Simulation summary

compound & symmetry & system & theory & result \\
\hline
SnVO3F & P2_1 & - & r2SCAN+rVV10 & crystallographic density D_x 5.73 g/cm3; energy above the lowest-energy combination of other phases 15 meV/atom; cohesion energy 5.44 eV atom⁻¹; density of states at the Fermi level 0.04 per eV per atom \\
Na6Co4O9Cl & Cm & - & r2SCAN+U & crystallographic density D_x 3.63 g/cm3; density of states at the Fermi level 0.221 per eV per atom \\
Sc3Se3S & Cm & - & r2SCAN+rVV10 & crystallographic density D_x 4.40 g/cm3; energy above the lowest-energy combination of other phases 4 meV/atom; cohesion energy 5.45 eV atom⁻¹; density of states at the Fermi level 0.31 per eV per atom \\
Ca2LaGaS5 & Pnma & - & r2SCAN & crystallographic density D_x 3.53 g/cm3; energy above the lowest-energy combination of other phases 128 meV/atom; cohesion energy 4.77 eV atom⁻¹ \\
YFeBe & Pnma & - & r2SCAN & crystallographic density D_x 4.96 g/cm3; cohesion energy 4.12 eV atom⁻¹; density of states at the Fermi level 0.687 per eV per atom \\
Ti2Zn3Sn & Immm & - & r2SCAN & crystallographic density D_x 7.04 g/cm3; energy above the lowest-energy combination of other phases 29 meV/atom; cohesion energy 3.11 eV atom⁻¹; density of states at the Fermi level 0.43 per eV per atom \\
Co3In2P4 & P2_1/c & - & r2SCAN+rVV10 & crystallographic density D_x 6.48 g/cm3; energy above the lowest-energy combination of other phases 70 meV/atom; cohesion energy 4.19 eV atom⁻¹; density of states at the Fermi level 0.31 per eV per atom \\
Zn3VO5 & I4_1/a & - & r2SCAN+U & crystallographic density D_x 5.33 g/cm3; energy above the lowest-energy combination of other phases 88 meV/atom \\
BaY2SnSe6 & P-62m & - & r2SCAN & crystallographic density D_x 4.51 g/cm3; energy above the lowest-energy combination of other phases 233 meV/atom; cohesion energy 4.39 eV atom⁻¹ \\
Y3Nb5S13 & C2/m & treated as non-magnetic & r2SCAN+rVV10 & crystallographic density D_x 4.72 g/cm3; cohesion energy 5.86 eV atom⁻¹; density of states at the Fermi level 0.305 per eV per atom \\
FeScGeSe5 & Cmce & - & r2SCAN+rVV10 & crystallographic density D_x 4.53 g/cm3; energy above the lowest-energy combination of other phases 58 meV/atom; cohesion energy 4.13 eV atom⁻¹ \\
YNi4PSe4 & P3 & - & r2SCAN+rVV10 & crystallographic density D_x 5.87 g/cm3; energy above the lowest-energy combination of other phases 56 meV/atom; cohesion energy 4.65 eV atom⁻¹; density of states at the Fermi level 0.43 per eV per atom \\
Ge2MoN4 & P6_3/mmc & - & r2SCAN & crystallographic density D_x 6.15 g/cm3; cohesion energy 5.00 eV atom⁻¹ \\
YAu3S3 & Fddd & - & r2SCAN+rVV10 & crystallographic density D_x 8.24 g/cm3; energy above the lowest-energy combination of other phases 105 meV/atom; cohesion energy 4.37 eV atom⁻¹ \\
Fe4SnSe3S2 & P4/nmm & - & r2SCAN+rVV10 & crystallographic density D_x 5.03 g/cm3; energy above the lowest-energy combination of other phases 36 meV/atom; cohesion energy 4.17 eV atom⁻¹; density of states at the Fermi level 0.07 per eV per atom \\
AuSnF3 & P-1 & - & r2SCAN+rVV10 & crystallographic density D_x 8.25 g/cm3; energy above the lowest-energy combination of other phases 45 meV/atom; cohesion energy 4.06 eV atom⁻¹; density of states at the Fermi level 0.06 per eV per atom \\
BaMo2O6 & P2_12_12_1 & - & r2SCAN & crystallographic density D_x 5.63 g/cm3; energy above the lowest-energy combination of other phases 125 meV/atom; cohesion energy 5.79 eV atom⁻¹ \\
LaPdSb & P6_3mc & - & r2SCAN & crystallographic density D_x 7.96 g/cm3; energy above the lowest-energy combination of other phases -96 meV/atom; cohesion energy 4.79 eV atom⁻¹; density of states at the Fermi level 0.14 per eV per atom \\
Ta3N2 & I4/mmm & - & r2SCAN & crystallographic density D_x 15.60 g/cm3; energy above the lowest-energy combination of other phases 147 meV/atom; cohesion energy 7.71 eV atom⁻¹; density of states at the Fermi level 0.45 per eV per atom \\
CrMo2F9 & Cmcm & - & r2SCAN+U & crystallographic density D_x 3.59 g/cm3; energy above the lowest-energy combination of other phases 25 meV/atom \\
InAlSnO4 & P21/c & - & r2SCAN+rVV10 & crystallographic density D_x 5.99 g/cm3; energy above the lowest-energy combination of other phases 106 meV/atom; cohesion energy 5.23 eV atom⁻¹ \\
PtSnO3(CO3) & P1 & - & r2SCAN+rVV10 & crystallographic density D_x 6.96 g/cm3; energy above the lowest-energy combination of other phases 203 meV/atom; cohesion energy 4.95 eV atom⁻¹ \\
Tl3Lu2CuCd3Zn3Mn2S13 & Cm & - & r2SCAN & crystallographic density D_x 5.62 g/cm3; energy above the lowest-energy combination of other phases 34 meV/atom; cohesion energy 3.71 eV atom⁻¹ \\
chalcopyrite MnSnAs2 & - & - & r2SCAN+rVV10 & crystallographic density D_x 5.16 g/cm3; energy above the lowest-energy combination of other phases 62 meV/atom; cohesion energy 3.47 eV atom⁻¹ \\